Computed values

| Crystal | Space group | System | Method | Remark | Result |
|---|---|---|---|---|---|
| orthorhombic TaMo3B2C2 | Amm2 | (001) surface, C termination above Ta | r²SCAN | - | work function 3.47 eV |
| parawollastonite (calcium metasilicate) | P21/c | F at the O position, at (0.24, 0.63, 0.01) on a 4e lattice site | r2SCAN with HSE06 band edges | - | transition level above valence band (+1/-1) 4.89 eV; transition level below conduction band (+1/-1) 1.82 eV |
| orthorhombic ordered ZnTe0.8S0.2 | Imm2 | S on the Zn site, 2a site (0, 0, 0), most favorable growth conditions for the defect | r2SCAN+rVV10 with HSE06 band edges | further charges may be stable | formation energy with Fermi level in mid gap 2.36 eV |
| cubic bismuth(III) carbonate | I213 | neutral vacancy on the Bi sublattice, Bi-rich | r²SCAN | - | defect formation energy 7.11 eV |
| HP3-silicon disulfide | - | (112) surface, a half-occupied layer of S termination above S and Si, from the bulk band edges | r²SCAN | - | electron affinity 3.52 eV |
| monoclinic MnOF2 | P21/c | (11-1) surface, F termination above F and MnF, from the bulk band edges | HSE | - | ionization potential 6.90 eV |
| Al3.75Co0.25C3 | R-3m | random alloy | r²SCAN | - | mean sizes of spin moments in atomic spheres (Co) 1.50 μB |
| Cu2CdSnSe2S2 | Fmm2 | Cu vacancy, in the growth that favours it most | r2SCAN with HSE06 band edges | - | formation energy with Fermi level at valence band top (charge 0) 0.86 eV; formation energy with Fermi level at valence band top (charge -1) 0.91 eV |
| monoclinic ordered BeSiAs1.5P0.5 | C2 | Nb at the Si position | HSE | - | transition level above valence band (+1/0) 0.33 eV; transition level below conduction band (+1/0) 1.27 eV; transition level above valence band (0/-1) 1.20 eV; transition level below conduction band (0/-1) 0.41 eV |
| monoclinic hafnium oxide | P21/c | Sn–N defect pair (Sn_Hf–N_i) | r²SCAN | Sn_Hf–N_i(+5) may not be converged | metastable transition level above valence band (+5/+4) -0.39 eV |
| Tl3BSe3 | P21/m | Se vacancy, site 4f at 0.25 0.58 0.17 | r2SCAN+rVV10 with HSE06 band edges | further charges may be stable | zero phonon line (hole capture at charge 0) 0.96 eV; relaxation energy (hole capture at charge 0) 0.89 eV |
| YBiSe3 | P21/m | Y vacancy, in the growth that favours it most | r2SCAN+rVV10 with HSE06 band edges | further charges may be stable | formation energy with Fermi level in mid gap 1.14 eV |